First-principles data

With rev-vdW-DF2, we obtain for W2HfMoSe8 [P1] a calculated band gap of 0.00 eV.